First-principles data

Compound & System & Functional & Remark & log10 k_fwd (s⁻¹) at 200 °C & log10 k_fwd (s⁻¹) at 300 °C & log10 k_fwd (s⁻¹) at 400 °C & Base-10 logarithm of the per-site reverse rate constant in s⁻¹ at 300 °C and unit coverages \\
\hline
reaction Si(CH3)2(OC(CF3)(CHC(CF3)(O)))* → hfac* + Si(CH3)2* on Ru(0001) & hfac: hexafluoroacetylacetonate & harmonic transition-state theory on optB88-vdW//rev-vdW-DF2 & the same calculation in rev-vdW-DF2 missed its lab check on barriers & 8.7 & 9.6 & 10.1 & 9.9 \\